DFT results

Calculations on zinc-blende tin monocarbide (F-43m) with optB88-vdW yield an ω_max(Γ) of the simulation cell of 597.4 cm⁻¹.